{"formula": "Pb2TiVS6", "sg": "Pmm2", "xc": "DFT-r2SCAN", "remark": "doubtful: it includes the strain energy of another functional's geometry", "E_form [eV atom⁻¹]": -0.88}
{"formula": "Pt3Zn3AlGe", "sg": "Amm2", "xc": "DFT-PBE", "E_form [eV atom⁻¹]": -0.39}
{"formula": "Au2Cl3", "sg": "R-3c", "xc": "MACE-MPA-0 (machine-learned potential)", "E_form [eV atom⁻¹]": -0.14}
{"formula": "In2GaAlO6", "sg": "R3", "xc": "DFT-PBEsol", "E_form [eV atom⁻¹]": -2.01}
{"formula": "ε-InSe", "xc": "r²SCAN+D4", "remark": "doubtful: it includes the strain energy of another functional's geometry", "E_form [eV atom⁻¹]": -0.66, "experiment": "InSe (phase not stated): formation enthalpy = -118 kJ/mol, or -0.6115 eV/atom (powder, 298.15 K, uncertainty 13 kJ/mol, auxiliary data not documented, oxygen combustion calorimetry)"}
{"formula": "CdAl2SnO6", "sg": "P-3m1", "xc": "rev-vdW-DF2", "E_form [eV atom⁻¹]": -2.20}
{"formula": "Sb2AlP2As", "sg": "P3m1", "xc": "DFT-PBEsol", "remark": "doubtful: it relaxed to a cell whose proportions differ from the given one's by over 8%", "E_form [eV atom⁻¹]": 0.06}
{"formula": "Ag4AsI", "sg": "I4/mmm", "xc": "DFT (LDA)", "E_form [eV atom⁻¹]": 0.25}
{"formula": "BAl5N6", "sg": "R3", "xc": "DFT-PBEsol", "E_form [eV atom⁻¹]": -1.30}
{"formula": "La2PbHfO6", "sg": "R-3", "xc": "DFT-PBE", "E_form [eV atom⁻¹]": -2.88}
{"formula": "Ba3TaHf2O9", "sg": "P4/mmm", "xc": "DFT-PBE", "E_form [eV atom⁻¹]": -3.16}
{"formula": "CrPtSe4", "sg": "P2/m", "xc": "rev-vdW-DF2", "E_form [eV atom⁻¹]": -0.38}
{"formula": "Cu2InScO4", "sg": "P2/m", "xc": "DFT-PBE", "E_form [eV atom⁻¹]": -1.71}
{"formula": "InB2Sb3", "sg": "Fmm2", "xc": "DFT-r2SCAN", "remark": "doubtful: it includes the strain energy of another functional's geometry", "E_form [eV atom⁻¹]": 0.69}
{"formula": "Ru4SiPd", "sg": "P-6m2", "xc": "DFT-PBE", "E_form [eV atom⁻¹]": 0.18}
{"formula": "ilmenite-type CdGeO3", "xc": "LAK", "remark": "doubtful: it includes the strain energy of another functional's geometry", "E_form [eV atom⁻¹]": -1.73}
{"formula": "PdCuP", "sg": "P-62m", "xc": "PET-OMat-S (machine-learned potential)", "E_form [eV atom⁻¹]": -0.18}
{"formula": "ordered CdS0.5Se0.5", "sg": "C2", "xc": "PET-OMAD-S (machine-learned potential)", "E_form [eV atom⁻¹]": -0.60}
{"formula": "TlSbTe2", "sg": "P4/mmm", "xc": "DFT-PBEsol", "E_form [eV atom⁻¹]": 0.06}
{"formula": "WTeS6", "sg": "R-3", "xc": "DFT-PBE", "E_form [eV atom⁻¹]": 0.02}
{"formula": "TiSiO4", "sg": "P-3m1", "xc": "DFT-PBEsol", "remark": "doubtful: it includes the strain energy of another functional's geometry", "E_form [eV atom⁻¹]": -2.82}
{"formula": "NbW3S8", "sg": "Imm2", "xc": "PBE+D3(BJ)", "E_form [eV atom⁻¹]": -1.00}
{"formula": "ordered NbAs0.25P0.75", "sg": "C2", "xc": "DFT-r2SCAN", "E_form [eV atom⁻¹]": -1.02}
{"formula": "VPtSi", "sg": "F-43m", "xc": "MACE-MPA-0 (machine-learned potential)", "E_form [eV atom⁻¹]": -0.46}